crystal & space group & case & experimental value & theory & result \\
\hline
CdAlBiTe & Pca21 & temperature: 300, bands: hse06, carriers: electrons, doping: 19 & - & strained cells' levels (r²SCAN, without spin-orbit coupling) & electrons' deformation potential 6.3 eV \\
CaTaO2N & Pmc21 & - & CaTaO2N (perovskite, Pnma): optical gap = 2.4 eV (powder, 298 K, diffuse reflectance onset) & DFT-r2SCAN & calculated least direct gap 2.05 eV \\
irarsite (IrAsS) & P2$_{1}$3 & - & - & r²SCAN, without spin-orbit coupling, at 300 K & density-of-states mass of the electrons 0.65 mₑ; density-of-states mass of the holes 3.29 mₑ \\
Sn$_{3}$BaO$_{4}$ & P$\bar{6}$2c & (10$\bar{1}$0) surface & - & DFT-r2SCAN & surface energy 0.39 J/m2 \\
Al$_{3}$Pd$_{2}$Ti & P4/mmm & - & - & r²SCAN, from the optical spectrum & plasma energy of the free electrons 4.43 eV \\
delafossite InCuO$_{2}$ & - & (01$\bar{1}$2) surface & - & r²SCAN+U & surface energy 0.81 J/m2 \\
TiTaMo & C2/m & - & - & DFT-r2SCAN & volume 16.7 Å³/atom \\
BiRhSr & Pnma & - & - & DFT-r2SCAN & formation energy -0.61 eV/atom \\
NaCa3RuO6 & R-3c & gap: HSE06, wavelength: 193, thickness: 500 & - & DFT-r2SCAN & calculated Kane energy of the transition across the least direct gap 0.09 eV \\
YAl3N4 & Cm & - & - & G0W0 from r²SCAN (with r²SCAN's spin-orbit coupling added) & calculated least direct gap by G0W0 with spin-orbit coupling 4.69 eV; calculated excess of the least direct gap over the band gap by G0W0 with spin-orbit coupling 0.59 eV \\
GaCdCuS$_{3}$ & Cm & (51$\bar{2}$) surface & - & r²SCAN+rVV10 & surface energy 0.65 J/m2 \\
Ga$_{2}$Mg$_{2}$Te$_{2}$Se$_{3}$ & P$\bar{3}$m1 & - & - & an optimally tuned hybrid with spin-orbit coupling & calculated band gap 1.97 eV \\
SnPdCa & Pnma & - & - & r²SCAN+rVV10 & magnetic moment 0.00 μB/atom \\
Ba$_{3}$GeO & Pnma & - & - & r²SCAN+rVV10 & volume 30.5 Å³/atom \\
Pr2C2H & C2/c & - & - & DFT-r2SCAN & formation energy -0.43 eV/atom \\
LiNbO3-type InFeO$_{3}$ & - & - & - & DFT-r2SCAN & density 6.43 g/cm³; energy above competing phases 48 meV/atom; cohesive energy 4.84 eV/atom \\
AlGeTe3 & R-3 & - & - & r²SCAN+D4 & volume 29.8 Å³/atom \\
Ti$_{3}$Ni$_{3}$Li$_{4}$Sb$_{2}$O$_{16}$ & P1 & - & - & r²SCAN+U & formation energy -2.27 eV/atom \\
Pd$_{4}$CaP$_{2}$ & P4$_{2}$/mnm & (100) surface & - & DFT-r2SCAN & surface energy 1.20 J/m2 \\
MoYN$_{3}$ & C2/c & - & - & HSE06, on the structure from r²SCAN & electronic permittivity in HSE06 6.69 \\
CoHfGe & Pnma & - & - & DFT-r2SCAN & largest atomic moment 1.01 μB; magnetisation 0.24 T; size of the spin polarisation at Fermi level 16 %; lead of parallel spins over the best other order 7 meV per magnetic atom \\
TaGaO$_{4}$ & C2/m & temperature: 300, mass of: Ga, mass: 27.0 & - & Boltzmann equation in r²SCAN, with Ga's mass set to 27 & mean lattice thermal conductivity at 300 K by the Boltzmann equation in r2SCAN, with one element's mass changed 10.55 W/(m K); lattice thermal conductivity in its best direction at 300 K by the Boltzmann equation in r2SCAN, with one element's mass changed 13.65 W/(m K); lattice thermal conductivity in its worst direction at 300 K by the Boltzmann equation in r2SCAN, with one element's mass changed 8.31 W/(m K); ratio of the best direction's lattice thermal conductivity to the worst's at 300 K by the Boltzmann equation in r2SCAN, with one element's mass changed 1.64; mean lattice thermal conductivity with one isotope of each element at 300 K by the Boltzmann equation in r2SCAN, with one element's mass changed 10.56 W/(m K); mean width of the phonons, as a share of their frequency, at 300 K by the Boltzmann equation in r2SCAN, with one element's mass changed 2.50 % \\
Cs$_{7}$O$_{2}$I$_{3}$ & Cmmm & - & - & r²SCAN+rVV10 & magnetic moment 0.00 μB/atom \\
GaInPt$_{2}$ & Pmmn & - & - & r²SCAN, from the optical spectrum & plasma energy of the free electrons 6.30 eV \\
In$_{3}$TlMg$_{6}$ & P2$_{1}$/m & - & - & DFT-r2SCAN & formation energy -0.10 eV/atom \\
Y2OS2 & P21/c & - & - & an optimally tuned hybrid with spin-orbit coupling & calculated band gap 4.11 eV \\
Ni$_{4}$NaH$_{8}$ & C2/m & - & - & DFT-r2SCAN & density 3.60 g/cm³; energy above competing phases 3 meV/atom; cohesive energy 3.05 eV/atom; states at Fermi level 0.21 per eV per atom \\
Y6Ir5 & C2/m & - & - & r²SCAN+rVV10 & shear modulus 24 GPa; Young's modulus 66 GPa \\
GaAuSe$_{2}$ & Cc & - & - & r²SCAN with spin-orbit coupling & spin splitting at the valence edge in r2SCAN 11 meV; linear coefficient of the valence edge's spin splitting in r2SCAN 0.22 eV Å; share of Rashba's pattern in the valence edge's spins in r2SCAN 86 %; share of the valence edge's spins on one axis in r2SCAN 75 %; overall share of the valence edge's spins on one axis in r2SCAN 73 % \\
TlHf$_{2}$C MAX phase & - & (10$\bar{1}$2) surface & - & DFT-r2SCAN & work function 3.53 eV \\
Cu$_{6}$CaO$_{8}$ & Fm$\bar{3}$m & - & - & r²SCAN+U & formation energy -1.02 eV/atom \\
Ba3Lu2O6 & Cmce & - & - & DFT-r2SCAN & calculated band gap 2.76 eV \\